Simulation summary

| crystal | symmetry | method | result | expt. |
|---|---|---|---|---|
| vanadyl arsenate | Pnma, #62 | HSE06 | calculated bandgap 3.58 eV | - |
| AlAmTeO6 | P-31c | HSE06 | calculated direct band gap 3.33 eV | - |
| barium tantalum oxide Ba2Ta2O7 | Cmcm, #63 | r²SCAN | average QTAIM atomic volume of Ba 22.4 Å3; average QTAIM atomic volume of Ta 9.4 Å3; average QTAIM atomic volume of O 14.2 Å3 | - |
| PrNi5 | P6/mmm | r²SCAN | volume-normalized absorption cross section of a small nanosphere in water (400–700 nm) 16 μm²/μm³; volume-normalized absorption cross section of a small nanosphere in water (700–1350 nm) 4.0 μm²/μm³ | - |
| Ca4GaSnN2 | Amm2 | r²SCAN | ε2 at 3 eV excluding the intraband (Drude) term 11; ε2 at 5 eV excluding the intraband (Drude) term 5.0 | - |
| Ti3PdO | Pm-3m | r²SCAN | reflectivity for light of wavelength 450 nm 40 %; reflectivity for light of wavelength 550 nm 59 %; reflectivity for light of wavelength 633 nm 53 %; reflectivity for light of wavelength 650 nm 54 % | - |
| Mn-Rh-Cu compound Mn2RhCu | Pmm2, #25 | r²SCAN | real part of the relative permittivity at 633 nm 3.5; imaginary part of the dielectric constant at a wavelength of 633 nm 26 | - |
| HgGaTeCl | P3m1, #156 | r²SCAN | Eg (r2SCAN, no SOC) 1.95 eV | - |
| Sr-Ir-Al compound SrIrAl3 | Imma, #74 | r²SCAN | real part of the relative permittivity at 633 nm 8.0; imaginary part of the dielectric constant at a wavelength of 633 nm 20 | - |
| Au-Al-Sn compound Au2Al2Sn | I4/mmm, #139 | r²SCAN | shortest Au–Al bond length 2.56 Å; shortest Au–Sn bond length 3.18 Å | - |
| vanadium palladium arsenide V2Pd8As | Immm, #71 | r²SCAN | bulk resistivity times mean free path along the axis where the product is largest 43.8 ×10⁻¹⁶ Ω m² | - |
| silicon dioxide | I-42d, #122 | r²SCAN | electron band mass 0.56 mₑ | SiO2 (amorphous): electron mass = 0.5 m_e (film, tunnelling effective mass, thermally grown thin oxide, Fowler-Nordheim tunnelling) |